Computed values

crystal	symmetry	system	functional	remark	result
free-standing (-111) slab of monoclinic (P21/c) Hf0.5Zr0.5O2 with 6 cation layers	-	Hf–Zr plane-alternated film, bare, 1 Ba_Hf and 1 V_O per cell of area 44 Å², dopants in the middle layers	one-shot HSE06 on r2SCAN+rVV10 orbitals and geometries	not checked against measurements; the k-mesh can miss a band edge	ionisation energy (face with the higher vacuum level) 7.65 eV; ionisation energy (face with the lower vacuum level) 7.39 eV; electron affinity (face with the higher vacuum level) 2.74 eV; electron affinity (face with the lower vacuum level) 2.49 eV; calculated band gap (counting any surface states) 4.91 eV
interstitial N near the interface of amorphous Al2O3 on amorphous InGaZn4O7	-	1.7 Å into the amorphous InGaZn4O7 from interface 1, bonded to 1 Al + 2 O at charge +3, bonded to 1 O + 3 Zn at charge -1, Fermi level at the VBM of amorphous InGaZn4O7, against N2 molecules	r2SCAN	one site in one model; not checked against measurements	formation energy (charge 0) 3.89 eV; formation energy (charge -1) 5.71 eV
nickel monoaluminide	Pm-3m, no. 221	atomic nitrogen adsorbed on the (110) surface, unreconstructed vicinal (5 4 -1) surface, steps along [1-11], 10.5 Å terraces, one N per 9.9 Å of step, N at the step bonded to 1 step-edge Ni, 1 step-edge Al and 1 terrace Al	PBEsol	-	height above the unrelaxed step edge 0.87 Å; offset from the unrelaxed step edge towards the lower terrace -0.78 Å; shortest N-Ni distance 1.81 Å
reaction Al(C2H5)(acac)* → Al(acac)* + C2H5* on Al/Cu-terminated θ-CuAl2(101)	-	acac: acetylacetonate	rev-vdW-DF2	this method puts whole depositions too far uphill	reaction energy (each species adsorbed separately) 0.69 eV
Ir(111) (clean surface)	-	surface Ir atom (bonded to 9 Ir, and to 2 C of the adsorbate; 0.3 Å above the adsorbate-free surface's top heavy atom; one of 2 alike) beside the adsorbed product of the step C5H5* → C5H4* + H* (earlier: Cp is adsorbed alone), adsorption density 0.98 nm⁻²	PBEsol ΔSCF on r2SCAN+rVV10 geometries	its lab check passed, but had no case like this; the product may have lower forms	core-level Ir 4f7/2 binding energy (from the Fermi level, calibrated to one measured line) 60.45 eV; core-level Ir 4f7/2 binding-energy shift (relative to the substrate's own line) -0.36 eV
intermediate of the gas-phase ligand exchange Ti(CH3)CpCl2 + Al(CH3)3 → Ti(CH3)2CpCl + Al(CH3)2Cl	-	singlet state, after bond formation but before bond cleavage	ωB97X-D3(BJ)	-	Ti-Cl distance (bond that the reaction breaks) 2.49 Å; Ti-Cl Mayer bond order (bond that the reaction breaks) 0.63; Al-C distance (bond that the reaction breaks) 2.05 Å; Al-C Mayer bond order (bond that the reaction breaks) 0.64; Ti-C distance (bond that the reaction forms) 2.44 Å; Ti-C Mayer bond order (bond that the reaction forms) 0.57
tetragonal SrTiO3	I4/mcm	Cr on Ti's site, charge -1, spin 3/2, about C1 symmetry, nucleus: Cr with 6 O at 1.97 to 1.99 Å, part of the defect and with the most spin	r2SCAN on HSE06 geometries	transition-metal guests' couplings missed their lab check; some of the distortion may be the host's own; its structure isn't quite that of the measured centre; the orbital term is left out, and may be large; in a test radical the isotropic part was over 25% off the all-electron value	isotropic ⁵³Cr hyperfine coupling a 27.0 MHz; axial ⁵³Cr hyperfine coupling b (A∥ = a + 2b) -0.05 MHz
amorphous In-Zn-O with In:Zn = 2:1	-	O atom (bonded to 2 In and 2 Zn; 3.14 Å from the defect) at an O vacancy with one H 3.3 Å away (charge -1; as H on metal; the missing O was bonded to 3 In and 1 Zn; the metals nearest to the vacant site are In at 1.8 Å, In at 1.9 Å, In at 2.0 Å, In at 3.4 Å and In at 3.5 Å)	r2SCAN	such values missed their lab check; a learned potential made the glass; metals trap two of the electrons, and in HSE06 such forms are almost never as stable as charge +1; the sign means little, as η is near 1	quadrupole coupling C_Q of ¹⁷O 2.10 MHz; field-gradient asymmetry η 0.90
(101) surface of α-cristobalite SiO2 with 4.9 Q³ silanols/nm²	-	band of the bend of OH bonded to Hf and Si (mixed with the bend of OH bonded to Si; one mode per cell) at the reacting site after the step Hf-O-H* + AlMe3 → Hf-O-AlMe2* + CH4 (earlier: HfCl4 binds at O-H and loses Cl as HCl, then H2O replaces the grafted group's Cl with OH, releasing HCl (three times)), A_cell = 1.6 nm²	rev-vdW-DF2	not checked against measurements; the product may have lower forms	infrared intensity (per cell, field normal to the surface) 140 km/mol
OsAl	Pm-3m, no. 221	Na(Os) center, rich limits from the elemental reference phases or the onset of spontaneous vacancy formation, neglecting secondary compound phases	PBEsol on r2SCAN geometries	not checked against measurements	solution energy (Os-rich, Na from bulk Na) 2.28 eV; solution energy (Al-rich, Na from bulk Na) 1.58 eV
monoclinic zirconia	P2_1/c, no. 14	Si(Zr)–Al(Zr) center, charge -1, atom: Si with 4 O at 1.65 to 1.67 Å, part of the defect	r2SCAN ΔSCF	such values missed their lab check; the frozen core may make Si's shifts 10 to 20% too large	core-level Si 2p binding-energy shift (relative to Si on Zr's site at charge 0) -0.64 eV; initial-state part of the Si 2p shift (relative to Si on Zr's site at charge 0) -0.71 eV; final-state (screening) part of the Si 2p shift (relative to Si on Zr's site at charge 0) 0.07 eV
HCHO* dissociation to CH2* and O* on Ru(0001) with 1.9 preadsorbed methylcyclopentadienyl groups per nm²	-	lateral cell area: 1.59 nm²	RPBE//rev-vdW-DF2	any barrier to entering the layer is left out	energy of the transition state relative to the gas-phase reactant 0.28 eV
dissociation of adsorbed CH3CH2I into adsorbed C2H5 and I on N(CH3)2-precovered Mo(110) (4.5 N(CH3)2 per nm²)	-	lateral cell area: 1.12 nm²	optB88-vdW//rev-vdW-DF2	the same calculation in rev-vdW-DF2 missed its lab check on clean surfaces' barriers; the layer rearranges into a higher form than its reference, and a lower one may exist; the barrier may be too low, as DFT didn't follow the whole path	reverse activation barrier from the separately adsorbed products 1.61 eV
amorphous In-Ga-Zn-O (In:Ga:Zn = 3:2:1)	-	O atom (neighbours Ga at 1.81 Å (which has 4 O), Zn at 1.98 Å (5 O), In at 2.09 Å (5 O); 2.96 Å from the defect) at an O vacancy (charge +2; the missing O was bonded to 3 In and 1 Ga; nearest metals Ga at 2.1 Å, In at 2.3 Å, In at 2.4 Å, In at 2.8 Å and Zn at 2.9 Å), broadened by 1 eV, energy scale aligned to the experimental peak of ZnO	r2SCAN with half a core hole	not checked against measurements; a learned potential made the glass; includes a lasting rearrangement of the glass	peak cross-section of the O K-edge absorption (1st of 2 peaks) 1.04 Mb; peak cross-section of the O K-edge absorption (2nd of 2 peaks) 0.91 Mb
gallium nitride	-	Fe(Ga)–Ca(Ga) center, lowest-energy configuration for each charge state	HSE06	not checked against measurements	relaxation volume (charge -1, Fermi level at the valence band top) 11.9 Å³; relaxation volume (charge -1, Fermi level at the conduction band bottom) 5.8 Å³; slope of the formation energy with tensile biaxial strain in the (001) plane (charge -1, Fermi level at the valence band top) -251 meV/%; slope of the formation energy with tensile strain under uniaxial stress along [100] (charge -1, Fermi level at the valence band top, minimum over orientations) -87 meV/%; slope of the formation energy with tensile strain under uniaxial stress along [100] (charge -1, Fermi level at the valence band top, maximum over orientations) -82 meV/%
wurtzite ZnO with Li on 4.17% of the cation sites and compensating vacancies on 2.08% of the O sites	-	fully relaxed, one Zn46Li2O47 SQS, uniform switching through the layered hexagonal (P6_3/mmc) structure	r2SCAN	not checked against measurements	switching barrier 98.1 meV per formula unit; energy of the reversed state relative to the start, with the dopants left in place 0.4 meV per formula unit; spontaneous polarization (half the charge switched along c) 82.0 μC/cm²
amorphous In-Zn oxide (In:Zn = 1:1)	-	In atom (with a share of the trapped electrons; neighbours O at 2.22, 2.27, 2.29 and 2.58 Å; H at 2.02 Å; nearest metal Zn at 2.79 Å; 1.53 Å from the defect) at an O vacancy with one H 2.3 Å away (charge -1; as H on metal; the missing O was bonded to 1 In and 3 Zn; the metals nearest to the vacant site are In at 1.5 Å, Zn at 1.7 Å, Zn at 1.9 Å, Zn at 2.4 Å and Zn at 3.4 Å)	LAK on r2SCAN geometries	such values missed their lab check, which had only other elements; a learned potential made the glass; it may ionize in a larger cell; metals trap two of the electrons, and in HSE06 such forms are almost never as stable as charge +1	quadrupole coupling C_Q of ¹¹⁵In 208 MHz; field-gradient asymmetry η 0.65
amorphous In-Zn-O with In:Zn = 1:5	-	O atom (bonded to 2 In and 2 Zn; 2.97 Å from the defect) at an O vacancy (charge +2; the missing O was bonded to 4 Zn; nearest metals Zn at 2.2 Å, Zn at 2.2 Å, Zn at 2.3 Å, Zn at 2.6 Å and In at 2.9 Å)	LAK on r2SCAN geometries	such values missed their lab check; a learned potential made the glass	quadrupole coupling C_Q of ¹⁷O 1.98 MHz
c-indium oxide	-	Pd(In) center, In site surrounded by 6 O atoms averaging 2.18 Å away, m_tot(q = +1) = 0 μB, m_tot(q = 0) = 1 μB	DD-r2SCAN	such values missed their lab check	vertical photoionization energy (electron release from charge 0) 2.21 eV
the aqueous cleavage of the Si-O bond of Si(OH)2F-OSiH3 (a cluster model of SiO2) by HF	-	2 further explicit waters, etchant at 1 mol/L, associative path	PBE0-D3(BJ)/SMD//B3LYP-D4	this method missed its lab check	Gibbs energy barrier at 25 °C (largest rise from the reactants or any minimum reached first) 48.3 kJ/mol; log10 of the Eyring rate per bond in s⁻¹ (25 °C, 1 mol/L of etchant) 4.3
hafnium disulfide	P-3m1, no. 164	1T, tension along [2-1-10], other stresses relaxed	r2SCAN+rVV10	-	stiffness of the softest long-wavelength acoustic wave (at 10% tensile strain) 6.4 GPa; stiffness of the softest long-wavelength acoustic wave (at 12.5% tensile strain) 5.6 GPa
substitutional Co on a Si site at the C54 TiSi2(001)/bilayer graphene coincidence interface	-	0.59 nm² per solute atom, 1:4 surface-cell supercell match, 0.1° in-plane twist, strain of -2.8% and -3.4% applied to graphene, a < b < c	rev-vdW-DF2	not checked against measurements; an idealized interface, with no sites tried inside the graphene	segregation energy from a substitutional site in bulk TiSi2 (negative if bound) (most stable site) -2.14 eV
N diffusion along the coincidence interface of Rh(111) with N-terminated TiN(111)	-	matched at 16:13 surface cells, rotated by 13.9°, TiN strained by -0.4% and -0.4%	PBEsol	the same calculation in r2SCAN missed its lab check; an idealized interface	migration barrier of the interstitial N (along [-101]) 1.20 eV; migration barrier of the interstitial N (along [1-21]) 1.20 eV
gaseous Cr(acac)3	-	name: tris(acetylacetonato)chromium	G0W0@ωB97X-D3(BJ)//ωB97X-D3(BJ)	not checked against measurements	binding energy of occupied level 31 (counted from the highest, with levels of like energy grouped) 23.7 eV; binding energy of occupied level 32 (counted from the highest, with levels of like energy grouped) 24.3 eV; binding energy of occupied level 33 (counted from the highest, with levels of like energy grouped) 31.1 eV
4H-silicon carbide	P6_3mc, no. 186	S(C)–Be(Si) center, 4H polytype, charge +1, spin 1/2, on the hexagonal site of Si and the quasi-cubic site of C, about C1 symmetry, nucleus: C with 4 Si at 1.88 to 1.89 Å, 2.98 Å from the atom with the most spin	r2SCAN on HSE06 geometries	-	net spin on the atom (in its Voronoi cell) 0.050 electrons
amorphous MgAl2O4	-	one triplet O2 molecule, at one cell's lowest site, centred 2.22 Å from the nearest atom of the undisturbed glass, closest contact O to O 2.44 Å, at rest	r2SCAN+rVV10	a learned potential made the glass; the search can miss sites where the gas takes an electron or reacts	harmonic wavenumber of the guest with the glass held still (highest mode) 1520 cm-1; harmonic wavenumber of the guest with the glass held still (2nd highest mode) 290 cm-1; harmonic wavenumber of the guest with the glass held still (3rd highest mode) 250 cm-1; harmonic wavenumber of the guest with the glass held still (4th highest mode) 220 cm-1; harmonic wavenumber of the guest with the glass held still (5th highest mode) 150 cm-1; harmonic wavenumber of the guest with the glass held still (6th highest mode) 150 cm-1
insertion RuCl4(g) + SiF2(g) → Ru(SiClF2)Cl3(g)	-	-	ωB97X-D3(BJ)	-	Hirshfeld charge on the Ru in the product 0.37 e; Hirshfeld charge on the Si in the product 0.34 e
free-standing slab model of the anatase (I41/amd) TiO2 (101) surface containing 6 cation layers	-	2×1 lateral cell (39 Å²), no adsorbates, 1 substitutional Si at Ti sites, dopants in the subsurface cation layer	LDA on r2SCAN+rVV10 geometries	not checked against measurements	solution energy (taking up α-cristobalite and giving off rutile TiO2) 0.527 eV per Si; change on doping in the vacuum-level step (face near the dopants minus far face) 0.00 eV
unmodified silver (111)	-	ordered monolayer of the alkyne C10H18 (R-C≡CH → RCC* + ½ H2, R = octyl), 4.63 molecules/nm², 1 per cell	rev-vdW-DF2	this kind of calculation missed its lab check; such tilts were far too large	tilt of the tails from the surface normal 39 degrees
reorganized amorphous Si3N4 surface with NH2 and NH terminations after displacement of 3.4 NH2 nm⁻² by F	-	A = 1.16 nm² per surface cell	r2SCAN+rVV10	a rebuilt layer, which a real surface needn't reach; one patch of a glass that a learned potential made; the starting surface has a lower form	shift of the vacuum level from the unmodified surface (against the potential deep in the slab) 1.06 eV
Si-O bond breaking by H2PO4⁻ in the water-solvated Si(CH3)(OH)2-OSi(OH)3 cluster model of a low-permittivity organosilicate	-	3 additional explicit water molecules, 1 M etchant, associative mechanism	ωB97M-V/SMD//B3LYP-D4	this method missed its lab check	Gibbs energy barrier at 25 °C (largest rise from the reactants or any minimum reached first) 81.9 kJ/mol; log10 of the Eyring rate per bond in s⁻¹ (25 °C, 1 mol/L of etchant) -1.6; log10 of the second-order Eyring rate constant per bond in L mol⁻¹ s⁻¹ (25 °C, dilute limit) 0.5
TiTaN2	I4_1/amd, #141	silver substituting for nitrogen, chemically ordered alloy	RPBE on r2SCAN geometries	not checked against measurements	solution energy (against bulk Ag and N2) 7.40 eV